formula, functional, result
gaseous SiHBr3, PBE0-D3(BJ), Si-Br distance 2.20 Å; Si-H distance 1.47 Å
the gas-phase abstraction SiBr4 + SiH3 → SiBr3 + SiH3Br, ωB97X-D3(BJ), Si-Br distance (new bond in the second product) 2.21 Å; Si-Br Mayer bond order (new bond in the second product) 1.13; Hirshfeld charge on the Si in the second product 0.31 e